At the r²SCAN level, hexagonal BMg2N3Zn [P6_3/mmc] shows a mean longitudinal polar phonon of 72 meV. At the r²SCAN with spin–orbit coupling level, free holes in monoclinic AgB4FO6 [C2] (remark: The holes are so heavy that they may hop rather than move in bands, which the calculation assumes) shows a highest power factor over relaxation time (300 K) of 7.4 ×10¹⁰ W/(m K² s), a highest power factor over relaxation time (600 K) of 6.0 ×10¹⁰ W/(m K² s) and a highest power factor over relaxation time (900 K) of 4.7 ×10¹⁰ W/(m K² s). At the r²SCAN level, LiCaN [Pnma] (at 300 K) shows a lattice thermal conductivity (a) of 8.2 W/(m K), a lattice thermal conductivity (b) of 12 W/(m K) and a lattice thermal conductivity (c) of 6.9 W/(m K). At the r²SCAN+U level, monoclinic Ba2Ni3O8 [C2/m] shows a rms displacement along one axis at 0 K (Ba) of 0.036 Å, a rms displacement along one axis at 0 K (Ni) of 0.035 Å and a rms displacement along one axis at 0 K (O) of 0.055 Å. At the r²SCAN level, In2IrO6 [Pnnm] shows a mean phonon frequency (In) of 163 cm-1, a mean phonon frequency (Ir) of 195 cm-1 and a mean phonon frequency (O) of 444 cm-1. According to r²SCAN+rVV10, monoclinic Ba2S8Zr3 [C2/m] has a highest phonon frequency of 374 cm-1, a highest longitudinal phonon frequency at gamma of 374 cm-1, a mean phonon frequency of 189 cm-1, a Debye temperature of the mean phonon frequency of 363 K, a widest phonon gap of 0 cm-1 and a zero point energy of 35.2 meV/atom. At the r²SCAN level, monoclinic CaGa2O4 [P2_1/c] shows a rms displacement at 298 K (Ca, a) of 0.091 Å, a rms displacement at 298 K (Ca, b) of 0.101 Å, a rms displacement at 298 K (Ca, c) of 0.098 Å, a rms displacement at 298 K (Ga, a) of 0.085 Å, a rms displacement at 298 K (Ga, b) of 0.075 Å and a rms displacement at 298 K (Ga, c) of 0.073 Å. According to r²SCAN and r²SCAN+rVV10, Cu4ZrTe4 [I-42m] has a largest Pockels coefficient of 3.13 pm/V, a largest n3r of 104 pm/V and a largest n3r over the permittivity along the field of 9.50 pm/V. At the r²SCAN with spin–orbit coupling level, CB electrons in monoclinic CuH10C10P2O2I [C2] shows a highest power factor over relaxation time (300 K) of 6.1 ×10¹⁰ W/(m K² s), a highest power factor over relaxation time (600 K) of 9.0 ×10¹⁰ W/(m K² s) and a highest power factor over relaxation time (900 K) of 10 ×10¹⁰ W/(m K² s). At the r²SCAN+U level, SrFeIrO6 [P312] shows a net moment of 0.00 μB per atom. According to r²SCAN, monoclinic La2O7Ti2 [C2/m] has a highest phonon frequency of 900 cm-1, a highest longitudinal phonon frequency at gamma of 900 cm-1, a mean phonon frequency of 337 cm-1, a Debye temperature of the mean phonon frequency of 646 K, a widest phonon gap of 127 cm-1 and a zero point energy of 62.6 meV/atom. At the r²SCAN with spin–orbit coupling level, free holes in half-Heusler CoSnTa (remark: The undoped crystal's own electrons and holes change the coefficient by 10 μV/K or more up to 10¹⁸ per cm³ at 900 K, and the second set's often at heavier doping and lower temperature too. Those values hang on the gap, and on giving electrons and holes the same relaxation time. HSE06 gives these bands a gap of 1.44 eV) shows a Seebeck coefficient at 300 K (doping 1e+18 per cm³) of 724 μV/K, a Seebeck coefficient at 300 K (doping 1e+19 per cm³) of 526 μV/K, a Seebeck coefficient at 300 K (doping 1e+20 per cm³) of 329 μV/K and a Seebeck coefficient at 300 K (doping 1e+21 per cm³) of 153 μV/K.